Computed values

With DFT (r2SCAN), we obtain for Mn3Co2RuAs3 in Amm2 a closest Co–As contact distance of 2.35 angstrom, a closest Ru–As contact distance of 2.44 angstrom and a closest Mn–As contact distance of 2.53 angstrom.

Calculations on Ba2PuTiO6 in Fm-3m with r²SCAN+U yield a closest Ti–O contact distance of 1.98 angstrom, a closest Pu–O contact distance of 2.22 angstrom and a closest Ba–O contact distance of 2.97 angstrom.